First-principles data

We ran MGGAC on Ca3Y3P3Te2S in Cm and found that its hole conductivity effective mass (directional harmonic mean) is 0.493 m_0. We ran DFT-r2SCAN on Mg2Cd6TeSSe6 in P1 and found that its hole conductivity effective mass (directional harmonic mean) is 0.413 m_0 and its excess enthalpy over a mechanical mixture of Cm MgCd3SSe3 and Cm MgCd3TeSe3 is 1.081 meV atom⁻¹. We ran AK13 on CdHfN2 in P3m1 and found that its hole conductivity effective mass (directional harmonic mean) is 0.470 m_0. When PbFCl-type barium hydride chloride is calculated with DFT-PBEsol, the hole conductivity effective mass (directional harmonic mean) is 1.208 m_0, the Hill shear modulus is 19.01 GPa, the polycrystalline Young's modulus (Hill) is 48.78 GPa, the elastic constant C11 is 69.15 GPa, the elastic constant C12 is 22.85 GPa and the elastic constant C13 is 27.46 GPa. We ran HSE12 on strontium thioaluminate in I422 and found that its hole conductivity effective mass (directional harmonic mean) is 1.271 m_0. When Al4PN3 in Pm-3m is calculated with DFT-r2SCAN, the hole conductivity effective mass (directional harmonic mean) is 0.437 m_0. We ran DFT-r2SCAN on KCaBrI2 in P21/m and found that its hole conductivity effective mass (directional harmonic mean) is 1.532 m_0. We ran DFT-PBEsol on Mg2ZrTiO6 in R3 (remark: doubtful) and found that its hole conductivity effective mass (directional harmonic mean) is 2.062 m_0. When K3NbSe2Te2 in Fmm2 is calculated with optPBE-vdW, the hole conductivity effective mass (directional harmonic mean) is 0.805 m_0. When Lu3ScC3 in Cc is calculated with DFT-HSE06, the hole conductivity effective mass (directional harmonic mean) is 0.231 m_0, the Hill shear modulus is 52.35 GPa, the polycrystalline Young's modulus (Hill) is 134.1 GPa, the excess enthalpy over a mechanical mixture of I-43d Sc4C3 and I-43d Lu4C3 is 12.24 meV atom⁻¹, the isotropic Poisson ratio (VRH) is 0.281 and the polycrystalline P-wave velocity is 4.277 km/s. We ran optB88-vdW on Ga4AlP3As2 in R3m and found that its hole conductivity effective mass (directional harmonic mean) is 0.157 m_0. We ran WC on MgCd4S3Te2 in I-4m2 (remark: doubtful) and found that its hole conductivity effective mass (directional harmonic mean) is 0.277 m_0. We ran DFT-r2SCAN on HfO2 in Pbcn (remark: doubtful) and found that its hole conductivity effective mass (directional harmonic mean) is 2.764 m_0. When Sb6S3Se2Te4 in Cm is calculated with r2SCAN+D3(BJ), the hole conductivity effective mass (directional harmonic mean) is 0.245 m_0. We ran DFT-PBEsol on AlIn2GaPAs3 in Cm (remark: doubtful: the gap is so narrow that the bands may be inverted) and found that its hole conductivity effective mass (directional harmonic mean) is 0.092 m_0. We ran DFT-PBEsol on BaAl2S2Se2 in Cccm and found that its hole conductivity effective mass (directional harmonic mean) is 0.681 m_0, its Hill shear modulus is 19.16 GPa, its polycrystalline Young's modulus (Hill) is 48.36 GPa, its isotropic Poisson ratio (VRH) is 0.262, its polycrystalline P-wave velocity is 4.019 km/s and its polycrystalline shear wave velocity is 2.281 km/s. When Ba2CaF6 in Immm is calculated with DFT-PBEsol (remark: doubtful), the hole conductivity effective mass (directional harmonic mean) is 3.938 m_0. When CsMgTlCl6 in P312 is calculated with r2SCAN+SOC (remark: doubtful), the hole conductivity effective mass (directional harmonic mean) is 8.861 m_0. We ran rev-vdW-DF2 on a sheet of TiGeTe6 in C2/m (2 layers) and found that its hole conductivity effective mass (directional harmonic mean) is 0.163 m_0. When BiSb3Te3S3 in Pm is calculated with DFT-PBEsol, the hole conductivity effective mass (directional harmonic mean) is 0.410 m_0. When HgNO3I in Pnma is calculated with OFR2 (remark: doubtful), the hole conductivity effective mass (directional harmonic mean) is 6.229 m_0. We ran r2SCAN+D3(BJ) on ZrSn2S4Se2 in C2/m and found that its hole conductivity effective mass (directional harmonic mean) is 0.496 m_0. We ran DFT-r2SCAN on Mg2Zn4S5Te in Cm and found that its hole conductivity effective mass (directional harmonic mean) is 0.404 m_0. When Mg2Hg2SeS3 in Pm is calculated with mBEEF (remark: doubtful), the hole conductivity effective mass (directional harmonic mean) is 0.701 m_0. When SnPtO4 in C2/m is calculated with rVV10, the hole conductivity effective mass (directional harmonic mean) is 2.316 m_0, the Hill shear modulus is 55.45 GPa, the polycrystalline Young's modulus (Hill) is 137.7 GPa and the isotropic Poisson ratio (VRH) is 0.241. When a two-dimensional (2D) nanosheet of tellurium disulfide in C2 (2-layer) is calculated with r2SCAN+D3(BJ), the hole conductivity effective mass (directional harmonic mean) is 0.842 m_0. We ran DFT-PBEsol on Ag2InSbSe4 in Aem2 (remark: doubtful) and found that its hole conductivity effective mass (directional harmonic mean) is 0.834 m_0. We ran DFT (LDA) on CaGaI3 in C2/m and found that its hole conductivity effective mass (directional harmonic mean) is 1.026 m_0. We ran r2SCAN+D3(BJ)-ATM+SOC on a two-dimensional (2D) nanosheet of W2S3Te in P2/m (2-layer) (remark: doubtful) and found that its hole conductivity effective mass (directional harmonic mean) is 1.646 m_0. When GeBi2S4 in R-3m is calculated with DFT-r2SCAN (remark: doubtful), the hole conductivity effective mass (directional harmonic mean) is 0.431 m_0. When BaSrAl4S8 in C222 is calculated with DFT-r2SCAN, the hole conductivity effective mass (directional harmonic mean) is 0.966 m_0, the Hill shear modulus is 22.74 GPa, the polycrystalline Young's modulus (Hill) is 56.95 GPa, the excess enthalpy over a mechanical mixture of Cccm BaAl2S4 and Cccm SrAl2S4 is 1.862 meV atom⁻¹, the isotropic Poisson ratio (VRH) is 0.252 and the polycrystalline P-wave velocity is 4.926 km/s. When Cd3Zn2TeSe4 in Cm is calculated with GAM (remark: doubtful), the hole conductivity effective mass (directional harmonic mean) is 0.172 m_0.